DFT results

vdW-DF-cx run on In2Ga3As2Sb3 (space group Imm2), (010) surface, 8.6 Å film finished: electron affinity = 4.0 eV
PBEsol run on GaAl₃BAs₅ (space group Imm2), (0 1 0) surface plane, 7.7 Å film finished: electron affinity = 4.6 eV
PBEsol run on CdHg3Te4 (space group R3m), (11-20) surface, 9.2 Å film (remark: doubtful: the cells may differ in a second way, such as a distortion that only some of them made, so their differences needn't come from the stated change) finished: electron affinity = 4.2 eV
r2SCAN run on TlAt (space group Fm-3m), (0 0 1) surface plane, 7.0 Å film (remark: doubtful: the k-points may have missed a band edge, or a crossing of bands) finished: electron affinity = 2.6 eV
HSE06 run on MgZn₂S₃ (space group Imm2), (0 1 0) surface plane, 11.6 Å film finished: electron affinity = 3.4 eV
LDA run on GaAl2P3 (space group Cmc21), (110) surface, 7.6 Å film finished: electron affinity = 3.9 eV
PBEsol run on Rb2VF2Cl4 (space group C2/m), (110) surface, 11.2 Å film finished: electron affinity = 5.1 eV
rVV10 run on PtSSe (space group Pm), sheet, 2 layers finished: electron affinity = 4.9 eV